r2SCAN+rVV10 predicts that a surface Ir atom (bonded to 9 Ir, and to C of the adsorbate; 0.1 Å above the adsorbate-free surface's top heavy atom) beside reacted AlHMe2 (split into CH3Al (on Ir), H (on Ir) and CH3 (on Ir)) on bare Ir(111) (coverage 0.98 per nm²) (remark: other products may be lower) has a length of the shortest iridium–iridium bond of 2.69 Å, a length of the longest iridium–iridium bond of 2.76 Å and a surface–adsorbate Ir–C bond length of 2.12 Å.